Simulation summary

Q: What does r2SCAN molecular dynamics give for the recoil ejection of O from the surface of initially bare cubic TaN(100), then modified (added O: 2.6 per nm²) (O recoil perpendicular to and away from the surface, outermost site, 1 O–Ta surface bond, cell area 0.77 nm², 0 K) (remark: not checked against measurements; r2SCAN probably overstates the slab's magnetism; from the kinematics of one elastic head-on hit from behind, so not a sputtering threshold)?
A: The minimum He ion energy needed to transfer the threshold recoil energy is 14.0 eV, the minimum Ne ion energy needed to transfer the threshold recoil energy is 9.09 eV, the minimum Ar ion energy needed to transfer the threshold recoil energy is 11.0 eV, the minimum Kr ion energy needed to transfer the threshold recoil energy is 16.7 eV, the minimum Xe ion energy needed to transfer the threshold recoil energy is 23.2 eV and the lowest primary electron energy able to impart the threshold recoil is 61.7 keV.

Q: What does r2SCAN molecular dynamics give for the recoil ejection of Ni from the surface of clean (100) surface of NiO (momentum imparted along the outward normal to Ni lying 0.01 Å below the uppermost atom and held to the surface by 5 Ni-O bonds, 1.38 nm² surface cell at 0 K) (remark: not checked against measurements; from the kinematics of one elastic head-on hit from behind, so not a sputtering threshold)?
A: The minimum He ion energy needed to transfer the threshold recoil energy is 35.8 eV, the minimum Ne ion energy needed to transfer the threshold recoil energy is 11.2 eV, the minimum Ar ion energy needed to transfer the threshold recoil energy is 8.88 eV, the minimum Kr ion energy needed to transfer the threshold recoil energy is 8.83 eV, the minimum Xe ion energy needed to transfer the threshold recoil energy is 10.0 eV and the lowest primary electron energy able to impart the threshold recoil is 193 keV.

Task: estimate the r2SCAN molecular dynamics result for the recoil ejection of F from the surface of m-HfO₂(-111) (bare, then O exchanged for 2 F, 0.8/nm²) (outward normal impulse on an outermost fluorine atom bound to the surface via 3 hafnium neighbors, 1.31 nm² simulation cell at 0 K) (remark: not checked against measurements; it probably comes clear as an ion, and the cost of making it neutral is counted; from the kinematics of one elastic head-on hit from behind, so not a sputtering threshold).
Answer: minimum He ion energy needed to transfer the threshold recoil energy 13.5 eV, minimum Ne ion energy needed to transfer the threshold recoil energy 7.78 eV, minimum Ar ion energy needed to transfer the threshold recoil energy 8.89 eV, minimum Kr ion energy needed to transfer the threshold recoil energy 12.9 eV, minimum Xe ion energy needed to transfer the threshold recoil energy 17.6 eV and lowest primary electron energy able to impart the threshold recoil 63.3 keV

Q: What does r2SCAN molecular dynamics give for the recoil ejection of F from the surface of Cl-terminated Si(111) (initially one Cl per surface Si) with 0.9 Cl atoms per nm² replaced by F (F atom 0.46 Å below the topmost atom, with 1 F-Si bond to the surface, recoil along the outward surface normal, 1.15 nm² cell, 0 K) (remark: this method missed its lab check on differences between elements' cohesive energies; from the kinematics of one elastic head-on hit from behind, so not a sputtering threshold)?
A: The minimum He ion energy needed to transfer the threshold recoil energy is 11.5 eV, the minimum Ne ion energy needed to transfer the threshold recoil energy is 6.61 eV, the minimum Ar ion energy needed to transfer the threshold recoil energy is 7.56 eV, the minimum Kr ion energy needed to transfer the threshold recoil energy is 11.0 eV, the minimum Xe ion energy needed to transfer the threshold recoil energy is 15.0 eV and the lowest primary electron energy able to impart the threshold recoil is 54.3 keV.

Q: What does r2SCAN molecular dynamics give for the recoil ejection of Cl from the surface of rearranged form of amorphous InGaZnO4 with OH, then modified (added HCl: 3.4 per nm²) (kick along the outward normal to the Cl atom, which has 1 Cl-Zn bond to the surface and is outermost, 1.16 nm² cell at 0 K) (remark: not checked against measurements; the fragment may still share charge with the slab where its flight was stopped; a learned potential made the glass; from the kinematics of one elastic head-on hit from behind, so not a sputtering threshold)?
A: The minimum He ion energy needed to transfer the threshold recoil energy is 15.2 eV, the minimum Ne ion energy needed to transfer the threshold recoil energy is 6.01 eV, the minimum Ar ion energy needed to transfer the threshold recoil energy is 5.58 eV, the minimum Kr ion energy needed to transfer the threshold recoil energy is 6.65 eV, the minimum Xe ion energy needed to transfer the threshold recoil energy is 8.30 eV and the lowest primary electron energy able to impart the threshold recoil is 83.1 keV.

Q: What does r2SCAN molecular dynamics give for the recoil ejection of Al from the surface of bare non-crystalline Al₂O₃ (momentum imparted along the outward normal to Al lying 1.23 Å below the uppermost atom and held to the surface by 4 Al-O bonds, 1.11 nm² surface cell at 0 K) (remark: not checked against measurements; it probably comes clear as an ion, and the cost of making it neutral is counted; a learned potential made the glass; from the kinematics of one elastic head-on hit from behind, so not a sputtering threshold)?
A: The minimum He ion energy needed to transfer the threshold recoil energy is 42.4 eV, the minimum Ne ion energy needed to transfer the threshold recoil energy is 19.5 eV, the minimum Ar ion energy needed to transfer the threshold recoil energy is 19.8 eV, the minimum Kr ion energy needed to transfer the threshold recoil energy is 25.9 eV, the minimum Xe ion energy needed to transfer the threshold recoil energy is 33.8 eV and the lowest primary electron energy able to impart the threshold recoil is 197 keV.

Q: What does r2SCAN molecular dynamics give for the recoil ejection of N from the surface of free monolayer of h-BN (kicked atom N, the highest in the slab, with 3 N-B bonds to the surface, launched at 50° to the outward surface normal, azimuth random among open directions, cell area 4.06 nm², 0 K) (remark: it probably has to squeeze past another atom; from the kinematics of one elastic head-on hit from behind, so not a sputtering threshold)?
A: The minimum He ion energy needed to transfer the threshold recoil energy is 30.5 eV, the minimum Ne ion energy needed to transfer the threshold recoil energy is 21.8 eV, the minimum Ar ion energy needed to transfer the threshold recoil energy is 27.4 eV, the minimum Kr ion energy needed to transfer the threshold recoil energy is 42.9 eV, the minimum Xe ion energy needed to transfer the threshold recoil energy is 60.5 eV and the lowest primary electron energy able to impart the threshold recoil is 120 keV.